Calculated properties

When NiPd₄Cu₄ (I4/mmm) is calculated with r2SCAN, the magnetic moment is 0.0 μ_B/atom.

We ran r2SCAN on Cr5Ta3N4 (P4mm) and found that its magnetic moment is 0.1 μ_B/atom.

We ran r2SCAN+U+rVV10 on RbCaCoCl₅ (C2/c) and found that its magnetic moment is 0.4 μ_B/atom.

We ran r2SCAN+U on Ba₃SrCo₄O₁₂ (Pm) and found that its magnetic moment is 0.0 μ_B/atom.